Calculated properties

tetragonal calcium cobalt phosphide (CaCo2P2) (space group I4/mmm, no. 139), (100)-oriented surface, 5.7 Å slab
functional: DFT (LDA)
DOS within ~0.2 eV of EF: 0.530 states/eV per atom
max. atomic spin moment ms: 0.000 μB

orthorhombic barium germanide (BaGe) (space group Cmcm, no. 63), substitutional Cs impurity at the Ba site (Cs_{Ba}), sublattice concentration 1/16
functional: PET-MAD-S 1.6 (machine-learned potential)
substitution energy: 1.46 eV

trigonal indium gallium aluminum arsenide (InGaAlAs3) (space group P3m1, no. 156), (11-20)-oriented surface, 4.1 Å slab
functional: PBE+D3(BJ)
electron affinity (EA): 3.62 eV

In2TeSe, film, in (110) orientation,, approximately 9 Å thick, {100} in cubic notation, with lanthanum replacing the outermost indium
functional: DFT-PBE
mean distance to the closest neighbouring atom: 3.040 angstrom
z_max − z_min of the atomic positions: 7.646 angstrom
distance from a substituted site to the nearest host atom in the film: 3.080 angstrom

triclinic AlGa3PAs3 (space group P1, no. 1), substitutional Si impurity at the Al site (Si_{Al}), sublattice concentration 1/4
functional: DFT (LDA)
remark: doubtful: it includes the strain energy of another functional's geometry
substitution energy: 1.65 eV

cubic BAs (space group F-43m), (110) surface, 10.1 Å film
functional: HSE06@PBE
IP: 5.49 eV

orthorhombic hafnium zirconium oxide (HfZrO4) (space group Pmmn, no. 59), (100)-oriented surface, 7.1 Å slab
functional: DFT-PBEsol
electron affinity (EA): 2.31 eV

3R-Ta2CS2
functional: PBE+D3(BJ)
length of lattice vector a: 3.259 angstrom
length of lattice vector c: 25.12 angstrom
ρ_calc: 9.444 g/cm^3
mean distance to the closest neighbouring atom: 2.327 angstrom
average spacing between adjacent layers: 8.374 angstrom
measured: a = 3.276, c = 25.62 Å (tetradymite type, high-temperature phase)

tetragonal WGeSi (space group I4mm, no. 107), (110)-oriented surface, 4.6 Å slab
functional: DFT-PBEsol
E_surf: 2.16 J m⁻²

α-Zr (space group P6_3/mmc, no. 194), (11-20)-oriented surface, 4.8 Å slab
functional: DFT (r2SCAN)
mean distance to the closest neighbouring atom: 3.021 angstrom
distance between the top and bottom atomic planes of the slab: 3.029 angstrom
closest atom–atom distance: 3.021 angstrom

W3MoTe8 (space group Pm), Bi substituting for Te (site 6 of 8), 6.25% Bi
functional: optB86b-vdW
DOS within ~0.4 eV of EF: 0.325 states/eV per atom

monoclinic Pd-Ni compound PdNi4 (space group C2/m, no. 12), (100)-oriented surface, 10.8 Å slab
functional: DFT (LDA)
magnetic moment per atom: 0.61 Bohr magnetons per atom